Computed values

With DD-PBE0, we obtain for O at an interstitial site in a-InGaZnO4 (site hosting a peroxide anion at net defect charge 0, cation–O distances 1.91 and 2.08 Å (both Ga) for one atom, 2.00 Å (Zn) and 2.17 Å (In) for the other) (remark: a learned potential made the glass; not checked against measurements, and a related check on crystals missed; a single hole may be bound too weakly; one site in one model; includes a lasting rearrangement of the glass; a lower form of another sort isn't counted) a transition level below conduction band (-1/-2) of 1.98 eV and a transition level above valence band (-1/-2) of 1.37 eV.